First-principles data

[LDA on r²SCAN geometries] ZnS (space group P6_3mc), slip on (10-10) with slip vector [0001], glide plane in the 2.20 Å interlayer gap (remark: not checked against measurements; a relaxation didn't converge; the crystal came apart on this path, so it's no barrier to slip): unstable stacking-fault energy, relaxed only along the normal = 1653 mJ/m²
[r²SCAN] BeSe (space group F-43m), glide on (111) with slip vector 1/2[1-10], shuffle-type slip plane (remark: not checked against measurements): unstable stacking-fault energy, relaxed only along the normal = 1443 mJ/m², normalized displacement at the GSFE curve maximum, with atoms relaxed only normal to the fault plane = 0.5, theoretical shear strength from the maximum slope of the γ-surface slip path, with relaxation only perpendicular to the slip plane = 13.07 GPa
[PBEsol on r²SCAN geometries] SiC (space group P6_3mc), glide on (0001) with slip vector 1/3[2-1-10], 4H polytype, shuffle set, 2% biaxial compressive strain (remark: not checked against measurements): γus (normal and lateral relaxation) = 3518 mJ/m²
[LDA on r²SCAN geometries] CdSe (space group P63mc), slip by 1/3[-12-10] on (10-10), between atomic planes 1.25 Å apart, between its closer planes (remark: not checked against measurements): γus (normal and lateral relaxation) = 954 mJ/m²